We ran r2SCAN meta-GGA on interstitial Na in α-AlF3 (space group R-3c) (remark: this charge state isn't settled) and found that its Na–F nearest-neighbour bond length for charge 0 is 2.14 Å.